First-principles data

compound, system, method, remark, result
reaction Rh(EtCp)(cod)* → Rh(cyclo[CH2CH2CHCHCH2CHCHCH])(EtCp)* + H* on Rh(211) precovered with 7.3 CO per nm², "1.78 nm² cell, cod: 1,5-cyclooctadiene", rev-vdW-DF2, this method missed its lab check on clean surfaces' barriers; the saddle has no imaginary mode on a rigid slab, "forward barrier E_a,fwd, referenced to the adsorbed reactant 1.04 eV; TS energy vs. gas-phase reactant -1.01 eV; ΔE_TS relative to the clean surface (gas-phase reference for both) 1.74 eV"
reaction Si2Cl6* → 2 SiCl3* on Si-terminated tetragonal MoSi2(112) precovered with 3.2 PF3 per nm², surface cell area 1.24 nm², rev-vdW-DF2, "this method missed its lab check on clean surfaces' barriers; an adsorbed state may be short-lived; a lower path may have been missed; only an estimate, as no saddle converged", "forward barrier E_a,fwd, referenced to the adsorbed reactant 0.51 eV"
surface reaction CH₂CHCC_ads → CHCHCC_ads + H_ads on C54-type TiSi₂(131) terminated by both Si and Ti atoms (axis convention a < b < c), -, RPBE//rev-vdW-DF2, -, "forward barrier E_a,fwd, referenced to the adsorbed reactant 0.72 eV"
reaction Ru(chd)* → Ru(cyclo[CH2CHCHCHCHCH])* + H* on Al/Ru-terminated RuAl(110), "chd: 1,3-cyclohexadiene", RPBE//rev-vdW-DF2, "the barrier may be too low, as DFT didn't follow the whole path", "forward barrier E_a,fwd, referenced to the adsorbed reactant 0.42 eV"